compound & symmetry & case & method & result \\
\hline
orthorhombic SrNiAgSi2 & F222 & - & DFT (PBEsol) & DOS within ~0.4 eV of E_F 0.553 states/eV per atom; highest zone-center phonon frequency of the computed cell 339.6 1/cm \\
La2Si & Cmcm & - & DFT (PBEsol) & bulk elastic modulus 46 GPa \\
rhombohedral NiSnO3 & R-3 & -2.25% uniaxial strain along [11-20] & LDA+U & magnetization M 0.40 μB per atom \\
cubic Y3ScO & Pm-3m & - & DFT (PBEsol) & electron-phonon resistivity at 300 K 55.0 uOhm cm \\
tetragonal Y2ZnSb4 & P-4m2 & - & DFT (r2SCAN) & DOS within ~0.2 eV of E_F 0.310 states/eV per atom \\
orthorhombic TaVGa & Imma & -1% biaxial strain in the (100) plane & DFT (PBEsol) & softest optical mode frequency at q = 0 (negative if unstable) 115.4 1/cm \\
tetragonal TlBi & P4/mmm & - & PBEsol+D3 & DOS within ~0.4 eV of E_F 0.507 states/eV per atom \\
NbPb2CGe2 & I-4m2 & - & DFT (PBEsol) & DOS within ~0.2 eV of E_F 0.526 states/eV per atom \\